Crystal  Symmetry  Theory  Remark  Alloy formation enthalpy from the R3m parent compounds GaAlP₂ and InAlP₂ [meV/atom]
In₂GaAl₃P₆  Cm, No. 8  PBE+D3(BJ)  doubtful: it includes the strain energy of another functional's geometry  -1.583